First-principles data

## ThNi2 (space group Fd-3m), neutral B_i defect, 24-atom cell
DFT-r2SCAN results
DOS within ~0.4 eV of EF: 0.888 states/eV per atom

## InGa3S4 (space group P3m1)
PBE+D3(BJ) results
lattice parameter a: 3.655 Å
unit-cell parameter c: 15.60 Å

## HfSiC2 (11-20) (space group P3m1), 8.4 Å film
PW91 results
remark: doubtful: it includes the strain energy of another functional's geometry
E_surf: 1.3 J m-2

## In3As2P (space group Cmc2_1)
MACE-MPA-0+D3(BJ) (machine-learned potential) results
volume per atom: 28 Å3/atom